First-principles data

| Compound | Space group | System | Method | Remark | Result | measured |
|---|---|---|---|---|---|---|
| Ru2Ti | No. 141 | - | PBEsol | - | cell length a 3.791 Å; cell length c 23.45 Å; theoretical density 9.853 g cm⁻³; avg. NN distance r_NN 2.615 Å; minimum atomic pair distance r_min 2.579 Å | - |
| MoGeSi | I4mm | (110) surface, 11.6 Å film | WC | doubtful: it includes the strain energy of another functional's geometry | surface energy 2.14 J/m^2 | - |
| Zr2LuLaO7 | No. 74 | - | PBEsol | doubtful: the cell and its end members may not have kept one structure | mixing energy relative to La2Zr2O7 and Lu2Zr2O7 in the Fd-3m structure 5.638 meV per atom | - |
| Al2Ta3Ti3C4 | No. 156 | Ag-for-Ti substitution (site 3 of 3), 16.7% Ag | r2SCAN | - | electronic density of states near the Fermi level (within about 0.4 eV) 0.329 states/eV per atom | - |
| PtNiMn2Cl8 | - | freestanding sheet | HSE06 | not the ground state | largest local magnetic moment (spin contribution) 4.397 μ_B | - |
| MoReS4 | - | neutral Mo vacancy in a sheet, 36-atom cell | PBEsol | - | thickness excluding van der Waals radii 3.172 Å; average outward relaxation of the first-neighbor shell around the defect -0.051 Å; greatest distance moved by any host atom 0.173 Å | - |
| SnHfSi2O8 | No. 119 | - | PBEsol | - | polycrystalline longitudinal sound velocity 7.506 km s⁻¹; speed of sound (shear waves, polycrystal) 4.009 km s⁻¹; Debye temperature derived from elastic moduli 604.6 K | - |
| B1 ZnO | - | (110) slab, 6.0 Å film | PBEsol | doubtful: the gap is so narrow that the bands may be crossed or inverted | theoretical band gap 0.02 eV | bulk ZnO (phase not stated): band gap = 3.35 eV (bulk literature value) |